DFT results

1. 1L-Ga2S3 (α-In2Se3 type), at -1% biaxial strain, in a form with sixfold metals and the middle anion centred (AbCaB), on the polar form's lattice: r2SCAN+rVV10 (remark: not checked against measurements) energy relative to the polar phase 390.67 meV per 5-atom cell
2. 1L-In2S3 (α-In2Se3 type), at -4% biaxial strain, in a form that is polar, but stacked as AbBaC, on the polar form's lattice: r2SCAN+rVV10 (remark: not checked against measurements) energy relative to the polar phase 9.77 meV per 5-atom cell
3. single-layer In2Se3 (α-In2Se3 prototype), in a form with sixfold metals and the middle anion centred (AbCaB), on the polar form's lattice: PBEsol (remark: not checked against measurements) energy relative to the polar phase 71.94 meV per 5-atom cell